DFT results

At the LAK ΔSCF on r2SCAN geometries level, an O atom (neighbours In at 2.11 Å (which has 5 O), In at 2.12 Å (5 O), In at 2.13 Å (5 O); 2.81 Å from the defect) at an O vacancy (charge 0; the missing O was bonded to 1 In, 1 Ga and 1 Zn; nearest metals Ga at 1.7 Å, Zn at 1.8 Å, In at 2.4 Å, Zn at 3.2 Å and In at 3.4 Å) in amorphous InGaZnO4 (remark: not checked against measurements; a learned potential made the glass) shows an oxygen 1s core-level binding energy minus its mean value in the film without defects of -0.14 eV.